Computed values

With r2SCAN+rVV10, we obtain for Gd/Nb co-substituted Pca2₁ HfO2 (Gd on 3.12% of cation sites, Nb on 3.12% of cation sites) (fully relaxed Hf30GdNbO64 supercell, one special quasi-random structure) (remark: not checked against measurements) an orientationally averaged ε_∞ of 4.78.
Calculations on polar orthorhombic (Pca2_1) Hf0.5Zr0.5O2, La on 6.25% of cation sites, Sc on 6.25% of cation sites, compensating O vacancies on 3.12% of O sites (fully relaxed Hf14Zr14La2Sc2O62 supercell, one special quasi-random structure) with HSE06 (remark: not checked against measurements; the polar phase is strongly distorted) yield an orientationally averaged ε_∞ of 4.46.
Calculations on tetragonal ZrO2:Mg,Mo (P42/nmc, 3.12% Mg and 3.12% Mo relative to all cations) (fully relaxed Zr30MgMoO64 supercell, one special quasi-random structure) with LDA (remark: not checked against measurements) yield an orientationally averaged ε_∞ of 5.61.
With r2SCAN+rVV10, we obtain for silicon and titanium co-doped ZrO2, monoclinic P21/c polymorph, 6.25% and 6.25% of cation sites respectively (fully relaxed Zr28Si2Ti2O64 supercell, one special quasi-random structure) (remark: not checked against measurements; the monoclinic phase is strongly distorted) an orientationally averaged ε_∞ of 4.86.
With HSE06, we obtain for tetragonal Hf0.5Zr0.5O2:Sc,Ta (P42/nmc, 6.25% Sc and 6.25% Ta relative to all cations) (fully relaxed Hf14Zr14Sc2Ta2O64 supercell, one special quasi-random structure) (remark: not checked against measurements) an orientationally averaged ε_∞ of 4.61.
Calculations on Hf0.5Zr0.5O2:Lu (18.8 cat%) in the monoclinic P21/c phase with compensating V_O on 4.69% of sites (fully relaxed Hf13Zr13Lu6O61 supercell, one special quasi-random structure) with PBEsol (remark: not checked against measurements) yield an orientationally averaged ε_∞ of 4.89.
Calculations on tetragonal (P42/nmc) HfO2 with Ce on 12.5% of the cation sites, the dopants occupying adjacent cation planes in turn, normal to the c axis of the polar phase (unstrained Hf28Ce4O64 supercell) with r2SCAN+rVV10 (remark: not checked against measurements; the tetragonal cell is distorted, and is tetragonal only on average) yield an orientationally averaged ε_∞ of 5.08.
Calculations on monoclinic (P21/c) HfO2 with Sm on 12.5% of the cation sites and compensating vacancies on 3.12% of the O sites (stress-free, one quasi-random Hf28Sm4O62 cell) with LDA (remark: not checked against measurements) yield an orientationally averaged ε_∞ of 4.88.
With PBEsol, we obtain for Hf0.5Zr0.5O2:Pb (3.12 cat%) in the monoclinic P21/c phase with compensating V_O on 1.56% of sites (fully relaxed Zr16Hf15PbO63 supercell, one special quasi-random structure) (remark: not checked against measurements) an orientationally averaged ε_∞ of 5.23.
With r2SCAN, we obtain for m-phase HfO2 (P21/c) with a tin content of 18.8% of all cations (fully relaxed Hf26Sn6O64 supercell, one special quasi-random structure) (remark: not checked against measurements) an orientationally averaged ε_∞ of 4.51.
With r2SCAN, we obtain for m-ZrO2 (space group P21/c) with substitutional Gd at 6.25% and Ga at 6.25% of cation sites plus charge-compensating vacancies at 3.12% of O sites (fully relaxed Zr28Gd2Ga2O62 supercell, one special quasi-random structure) (remark: not checked against measurements) an orientationally averaged ε_∞ of 4.71.
Calculations on yttrium and hydrogen co-doped monoclinic Hf0.5Zr0.5O2 (P21/c) with cation-site and anion-site dopant fractions of 3.12% and 1.56% respectively (fully relaxed Zr16Hf15YO63H supercell, one special quasi-random structure) with LDA (remark: not checked against measurements) yield an orientationally averaged ε_∞ of 5.12.
Calculations on tetragonal Hf0.5Zr0.5O2:Sc,Nb (P42/nmc, 12.5% Sc and 12.5% Nb relative to all cations) (fully relaxed Hf12Zr12Sc4Nb4O64 supercell, one special quasi-random structure) with LDA (remark: not checked against measurements) yield an orientationally averaged ε_∞ of 5.55.
Calculations on N-doped monoclinic ZrO2 (P21/c) with N on 6.25% of anion sites and charge-compensating vacancies on 3.12% of O sites (unstrained Zr32O58N4 supercell) with PBEsol (remark: not checked against measurements) yield an orientationally averaged ε_∞ of 5.47.
Calculations on tetragonal (P42/nmc) HfO2 with Ba on 9.38% of the cation sites and compensating vacancies on 4.69% of the O sites (stress-free, one quasi-random Hf29Ba3O61 cell) with r2SCAN+rVV10 (remark: not checked against measurements; the tetragonal cell is distorted, and is tetragonal only on average) yield an orientationally averaged ε_∞ of 4.63.
Calculations on tetragonal (P42/nmc) ZrO2 with Y on 6.25% of the cation sites and compensating vacancies on 1.56% of the O sites (clamped to the polar phase's (001) plane at -3% biaxial strain, in its own lowest orientation, one quasi-random Zr30Y2O63 cell) with r2SCAN (remark: not checked against measurements) yield an orientationally averaged ε_∞ of 5.00.
Calculations on tetragonal (P42/nmc) HfO2 with Al on 3.12% of the cation sites, Gd on 3.12% of the cation sites and compensating vacancies on 1.56% of the O sites (stress-free, one quasi-random Hf30AlGdO63 cell) with r2SCAN+rVV10 (remark: not checked against measurements; the tetragonal cell is distorted, and is tetragonal only on average) yield an orientationally averaged ε_∞ of 4.65.
Calculations on tetragonal P42/nmc ZrO2 with Er substituting 6.25% of the cation sites and charge-compensating vacancies on 1.56% of the O sites (coherent with the (001) plane of the polar phase at +2% biaxial strain, in its own most stable orientation, one SQS supercell (Zr30Er2O63)) with LDA (remark: not checked against measurements; the tetragonal cell is distorted, and is tetragonal only on average) yield an orientationally averaged ε_∞ of 5.29.
Calculations on HfO2:Ce (Pca2₁, Ce on 12.5% of cation sites) (fully relaxed Hf28Ce4O64 supercell, one special quasi-random structure) with PBEsol (remark: not checked against measurements) yield an orientationally averaged ε_∞ of 5.50.
With LDA, we obtain for tetragonal P42/nmc HfO2 with Sm substituting 6.25% of the cation sites and charge-compensating vacancies on 1.56% of the O sites (fully relaxed Hf30Sm2O63 supercell, one special quasi-random structure) (remark: not checked against measurements; the tetragonal cell is distorted, and is tetragonal only on average) an orientationally averaged ε_∞ of 5.15.
Calculations on tetragonal P42/nmc Hf0.5Zr0.5O2 with Cr substituting 6.25% of the cation sites and charge-compensating vacancies on 1.56% of the O sites (fully relaxed Hf15Zr15Cr2O63 supercell, one special quasi-random structure) with PBEsol (remark: not checked against measurements; the tetragonal cell is distorted, and is tetragonal only on average) yield an orientationally averaged ε_∞ of 5.38.
With LDA, we obtain for tetragonal (P42/nmc) Hf0.5Zr0.5O2 doped with 6.25 at.% Si (cation basis) (coherent with the (111) plane of the polar phase at -3% biaxial strain, in its own most stable orientation, one SQS supercell (Hf15Zr15Si2O64)) (remark: not checked against measurements; the tetragonal cell is distorted, and is tetragonal only on average) an orientationally averaged ε_∞ of 5.16.
With LDA, we obtain for tetragonal P42/nmc Hf0.5Zr0.5O2 with Sc substituting 6.25% of the cation sites and charge-compensating vacancies on 1.56% of the O sites (coherent with the (111) plane of the polar phase at +3% biaxial strain, in its own most stable orientation, one SQS supercell (Hf15Zr15Sc2O63)) (remark: not checked against measurements; the tetragonal cell is distorted, and is tetragonal only on average) an orientationally averaged ε_∞ of 5.26.
Calculations on N-doped monoclinic Hf0.5Zr0.5O2 (P21/c) with N on 9.38% of anion sites and charge-compensating vacancies on 4.69% of O sites (fully relaxed Hf16Zr16O55N6 supercell, one special quasi-random structure) with HSE06 (remark: not checked against measurements) yield an orientationally averaged ε_∞ of 4.60.